Simulation summary

A nanosheet of PbO was studied in AM05, where its lowest q = 0 optical phonon frequency ν_opt (minus sign if imaginary) equals 78.41 cm^-1.
In3GaP4 [Pm, monoclinic] was studied in PBEsol+D3(BJ) (remark: doubtful: it includes the strain energy of another functional's geometry), where its formation energy equals -0.17 eV/atom.
Within HSE06, a nanosheet of Ge4S5Se3 (remark: doubtful: the step to a band edge, which was taken from another method's bands, may not hold here) is found to have an E_vac − E_CBM of 5.42 eV.
Pt2SiGe3 [Cm, monoclinic] was studied in PBEsol, where its formation energy equals -0.09 eV/atom.